First-principles data

compound, space group, method, density of states within about 0.2 eV of the Fermi level [states/eV per atom], mean Fermi velocity [10⁵ m/s]
HgAgBr2, "R3m, no. 160", r2SCAN meta-GGA, 0.657, 2.362